Calculations on TaW$_2$Mo (Immm) with DFT-PBEsol (remark: without LO-TO splitting) yield a highest zone-center phonon frequency of 252 cm-1.

Calculations on Rb$_2$CdZn$_2$O$_4$ (C2/m) with MACE-MPA-0 (machine-learned potential) (remark: without LO-TO splitting) yield a highest zone-center phonon frequency of 432 cm-1.

Calculations on Ta$_9$Nb$_2$ (C2/m) with DFT-PBEsol (remark: without LO-TO splitting) yield a highest zone-center phonon frequency of 182 cm-1.

Calculations on TiNb3CN3 (R3m) with DFT-PBEsol (remark: without LO-TO splitting) yield a highest zone-center phonon frequency of 701 cm-1.

With MACE-MPA-0 (machine-learned potential), we obtain for MoIr$_3$Al$_2$ (P4/mmm) (remark: without LO-TO splitting) a highest zone-center phonon frequency of 356 cm-1.

With rVV10, we obtain for InTaOBr$_4$ (C2) (remark: without LO-TO splitting) a highest zone-center phonon frequency of 407 cm-1.

Calculations on TaNbW2 (P4/mmm) with DFT-PBEsol (remark: without LO-TO splitting) yield a highest zone-center phonon frequency of 255 cm-1.

Calculations on Sr$_5$AgZn$_4$ (P4/mmm) with PET-OMAD-S (machine-learned potential) (remark: without LO-TO splitting) yield a highest zone-center phonon frequency of 123 cm-1.

With DFT-PBEsol, we obtain for CaIrFeGe$_2$ (I-4m2) (remark: without LO-TO splitting) a highest zone-center phonon frequency of 280 cm-1.

With PET-OMat-S+D3(BJ) (machine-learned potential), we obtain for CuInTe2 (Pmn21) (remark: without LO-TO splitting) a highest zone-center phonon frequency of 191 cm-1.

With DFT-PBEsol, we obtain for Mg4La2NiAu (Amm2) (remark: without LO-TO splitting) a highest zone-center phonon frequency of 262 cm-1.

Calculations on InGaSSe (P2/m) with DFT-PBEsol (remark: without LO-TO splitting) yield a highest zone-center phonon frequency of 339 cm-1.

Calculations on W$_2$Co$_3$Ni$_3$ (R32) with EAM (force field) (remark: without LO-TO splitting) yield a highest zone-center phonon frequency of 340 cm-1.

Calculations on CrAl$_2$ (I4$_1$/amd) with MACE-MPA-0 (machine-learned potential) (remark: without LO-TO splitting) yield a highest zone-center phonon frequency of 316 cm-1.

With EAM (force field), we obtain for AuCu$_8$ (I4/mmm) (remark: without LO-TO splitting) a highest zone-center phonon frequency of 244 cm-1.

Calculations on TaPd$_5$Al$_4$ (P4/mmm) with DFT-PBEsol (remark: without LO-TO splitting) yield a highest zone-center phonon frequency of 326 cm-1.

With PET-OMat-S (machine-learned potential), we obtain for Ag2Cu3 (R-3m) (remark: without LO-TO splitting) a highest zone-center phonon frequency of 234 cm-1.

With DFT-PBEsol, we obtain for NbV$_6$Mo$_2$ (C2/m) (remark: without LO-TO splitting) a highest zone-center phonon frequency of 281 cm-1.

With EAM (force field), we obtain for Pt7Ag6 (R-3m) (remark: without LO-TO splitting) a highest zone-center phonon frequency of 202 cm-1.

With DFT-PBEsol, we obtain for HfMnAu$_4$ (P4/mmm) (remark: without LO-TO splitting) a highest zone-center phonon frequency of 185 cm-1.

Calculations on Ti$_2$Ta$_2$NbRu$_5$ (P4/mmm) with DFT-PBEsol (remark: without LO-TO splitting) yield a highest zone-center phonon frequency of 335 cm-1.

Calculations on MgZnSi$_2$O$_6$ (C2/c) with rigid-ion Morse (force field) (remark: without LO-TO splitting) yield a highest zone-center phonon frequency of 1005 cm-1.

With DFT-PBEsol, we obtain for Mg$_2$AgAlSe$_4$ (I-42m) (remark: without LO-TO splitting) a highest zone-center phonon frequency of 350 cm-1.

Calculations on MgSc$_2$Pt$_2$ (P4/mbm) with DFT-PBEsol (remark: without LO-TO splitting) yield a highest zone-center phonon frequency of 271 cm-1.